Simulation summary

Sn substituting for Sb (site 3 of 3) in Ga7As2Sb5 in I-4m2 (1 in 10) was studied in r²SCAN, where its unit-cell edge length a equals 4.227 Å, its c-axis length equals 42.35 Å, its mean distance between the dopant and its 4 nearest neighbours equals 2.622 Å and its volumetric strain based on volume per atom equals 0.033 %.